DFT results

With PET-OMat-S (machine-learned potential), we obtain for Cu2NiLa (space group #160) a lowest optical phonon at the zone centre (negative if imaginary) of 72.99 cm⁻¹. With hybrid DFT (HSE06), we obtain for BiY2N2 (space group #139) a lowest optical phonon at the zone centre (negative if imaginary) of 31.27 cm⁻¹. Calculations on Tl2SrZn2S4 (space group C2/m) with DFT-PBEsol yield a lowest optical phonon at the zone centre (negative if imaginary) of 21.87 cm⁻¹, a mean electronic relative permittivity of 6.772 and a long-wavelength refractive index (mean over directions) of 2.602. Calculations on Cu6WTi2 (space group #191) with EAM (force field) yield a lowest optical phonon at the zone centre (negative if imaginary) of -46.17 cm⁻¹. Calculations on AgSO4 (space group #82) with AM05 yield a lowest optical phonon at the zone centre (negative if imaginary) of -26.18 cm⁻¹. With PET-OMAD-S (machine-learned potential), we obtain for Sc4AuAg2In (space group R-3m) a lowest optical phonon at the zone centre (negative if imaginary) of 39.74 cm⁻¹. With DFT-PBEsol, we obtain for Mg6Pt2Ag (space group P-3m1) a lowest optical phonon at the zone centre (negative if imaginary) of 40.00 cm⁻¹. Calculations on NiV5Si2 (space group #115) with PET-OMat-S (machine-learned potential) yield a lowest optical phonon at the zone centre (negative if imaginary) of 137.4 cm⁻¹. With DFT-PBEsol, we obtain for Ca2Co2Cu (space group Immm) a lowest optical phonon at the zone centre (negative if imaginary) of 113.3 cm⁻¹. Calculations on Al10Cu2MoW3 (space group #123) with PET-OMat-S (machine-learned potential) yield a lowest optical phonon at the zone centre (negative if imaginary) of 84.53 cm⁻¹. With PET-OMAD-S (machine-learned potential), we obtain for GaIn4P2As3 (space group #8) a lowest optical phonon at the zone centre (negative if imaginary) of 44.36 cm⁻¹. With DFT-PBEsol, we obtain for Cu3Sr (space group #166) a lowest optical phonon at the zone centre (negative if imaginary) of 68.21 cm⁻¹. With PET-OMat-S (machine-learned potential), we obtain for CrLiSe2 (space group #166) a lowest optical phonon at the zone centre (negative if imaginary) of 140.6 cm⁻¹. Calculations on AgAuEr (space group #107) with MACE-MPA-0 (machine-learned potential) yield a lowest optical phonon at the zone centre (negative if imaginary) of 85.28 cm⁻¹. With PET-OMAD-S (machine-learned potential), we obtain for Mo5Nb3 (space group #44) a lowest optical phonon at the zone centre (negative if imaginary) of 102.0 cm⁻¹. Calculations on Cd2Mg2CsAs3 (space group #47) with PET-MAD-S 1.6+D3(BJ) (machine-learned potential) yield a lowest optical phonon at the zone centre (negative if imaginary) of 48.02 cm⁻¹. With EAM (force field), we obtain for Fe8PtNi (space group P3m1) a lowest optical phonon at the zone centre (negative if imaginary) of 27.61 cm⁻¹. Calculations on C34H20F4O2 (space group P-1) (at 4.5 GPa) with rVV10 yield a lowest optical phonon at the zone centre (negative if imaginary) of 70.66 cm⁻¹. With hybrid DFT (HSE06), we obtain for Al2Hg2Y (space group #139) a lowest optical phonon at the zone centre (negative if imaginary) of 40.87 cm⁻¹. Calculations on PrSeCl (space group #129) with DFT-PBEsol yield a lowest optical phonon at the zone centre (negative if imaginary) of 68.23 cm⁻¹. With EAM (force field), we obtain for Mo4Ta3 (space group #139) a lowest optical phonon at the zone centre (negative if imaginary) of 73.38 cm⁻¹. With DFT-PBEsol, we obtain for W2Ru5Pt (space group Amm2) a lowest optical phonon at the zone centre (negative if imaginary) of 104.2 cm⁻¹. Calculations on Mo2RuSiN2 (space group #99) with PET-OMat-S (machine-learned potential) yield a lowest optical phonon at the zone centre (negative if imaginary) of 64.58 cm⁻¹. With PET-OMat-S (machine-learned potential), we obtain for ordered In0.2Al0.8Sb (space group #44) a lowest optical phonon at the zone centre (negative if imaginary) of 40.91 cm⁻¹.